DFT results

Sn$_{2}$ZnHf$_{6}$ (P$\bar{6}$2m) / DFT (PBEsol) / bulk modulus: 124 GPa
CuSrAs, (11$\bar{2}$0)-oriented slab, thickness t ≈ 8 Å (ordered-cell indices), P substitution at the outermost As sites / r2SCAN meta-GGA / ionization energy: 3.10 eV
Ir$_{4}$Ta$_{2}$ScYSbP$_{3}$ (Pm) / HSE06 hybrid DFT / density: 11.11 g/cm³ / mean distance to the nearest neighbour: 2.511 Å / lattice constant a: 6.022 Å / lattice constant b: 4.278 Å / lattice constant c: 8.581 Å / β of the conventional cell: 90.10 °
(001)-oriented CoRh$_{8}$ surface (I4/mmm), 7.5 Å thick / r2SCAN meta-GGA (remark: not the ground state; doubtful) / work function: 4.98 eV
BaIn2O4 (I41/amd), F substituting for O, 1 in 16 / SevenNet-0+D3(BJ) (machine-learned potential) / substitution energy: -1.31 eV
Fe3Al (I4/mmm), (100) surface, 4.0 Å film / HSE06 hybrid DFT (remark: doubtful: the run may have ended in a false, metastable or unconverged electronic or spin state) / density of states within about 0.2 eV of the Fermi level: 0.342 states/eV per atom / spin polarisation near the Fermi level: -16.00 %
(010)-oriented Ga$_{2}$Co surface (Fddd), 4.3 Å thick / r2SCAN meta-GGA / calculated band gap: 0.00 eV
Hf6TiN7 (R-3m) / rev-vdW-DF2 (remark: doubtful: it includes the strain energy of another functional's geometry) / formation energy: -2.05 eV/atom
Cu$_{2}$BeSiTe$_{4}$ (I$\bar{4}$2m) / TPSSh / calculated widest gap near the Fermi level: 0.741 eV / calculated gap between filled and empty levels: 0.741 eV
RbKLi2Se2 (P4mm) / HSE12 / calculated widest gap near the Fermi level: 3.708 eV / calculated gap between filled and empty levels: 3.708 eV
In$_{3}$CuAu$_{2}$Y$_{2}$Ca (Cm), Li$_{\mathrm{Au}}$ center, 1 of 6 replaced / SevenNet-l3i5 (machine-learned potential) / substitution energy: 1.31 eV
NbPt3 (Pmmn) / BEEF-vdW / density of states within about 0.4 eV of the Fermi level: 0.620 states/eV per atom
Sc$_{3}$Ca$_{4}$Li (Cmmm) / HSE06 hybrid DFT / calculated band gap: 0.00 eV
(0001)-oriented Ir$_{3}$Nb surface (P6$_{3}$/mmc), 8.9 Å thick / TM (remark: doubtful: it includes the strain energy of another functional's geometry) / surface energy: 3.18 J/m2
TlSr$_{2}$NaCl$_{6}$ (R3), Ba$_{\mathrm{Sr}}$ center (site 2 of 2), 1 of 8 replaced / PBE0 / calculated widest gap near the Fermi level: 6.111 eV / calculated gap between filled and empty levels: 6.111 eV
Ga$_{5}$CoIr$_{6}$ (Immm), V$_{\mathrm{Ir}}^{×}$ center (8-fold site), 24-site supercell / DFT (PBEsol) / mean outward shift of the defect site's first shell of neighbours: -0.171 Å / largest shift of a host atom: 0.281 Å
Cu2CdSiS3Se (Cm), (010) surface, 15.5 Å film / r²SCAN-L (remark: doubtful: it includes the strain energy of another functional's geometry) / surface energy: 0.53 J/m2
AlGa$_{3}$As$_{2}$Sb$_{2}$ (Amm2) / DFT (PBEsol) / bulk modulus: 59 GPa
ordered GaP$_{0.5}$As$_{0.5}$, (110)-oriented slab, ~10 Å thick, outermost As replaced by N / DFT-LDA (remark: doubtful: the cells may differ in a second way, such as a distortion that only some of them made, so their differences needn't come from the stated change) / ionization energy: 4.89 eV
(100)-oriented AgHfGe$_{2}$ surface (P4/nmm), 7.7 Å thick / DFT (PBEsol) / work function: 4.61 eV
Ru$_{3}$Ta (P6$_{3}$/mmc) / r2SCAN meta-GGA / density of states within about 0.4 eV of the Fermi level: 1.079 states/eV per atom
ScZn2Ga2 (I4/mmm) / DFT-LDA / density of states within about 0.2 eV of the Fermi level: 0.234 states/eV per atom
(11$\bar{2}$0)-oriented Zn$_{2}$CdSe$_{2}$Te surface (P3m1), 8.4 Å thick / HSE06 hybrid DFT / mean distance to the nearest neighbour: 2.485 Å / distance between the film's outermost nuclei: 7.016 Å / shortest distance between two atoms: 2.395 Å
Al$_{5}$Ir$_{4}$Nb (P4/mmm) / DFT (PBEsol) / bulk modulus: 218 GPa